* TlSbO4 (P2/c): an optimally tuned hybrid with spin-orbit coupling calculated bandgap energy 1.91 eV
* BiSb2I9Br6Cl18 (P-1): rev-vdW-DF2 E_form -0.44 eV/atom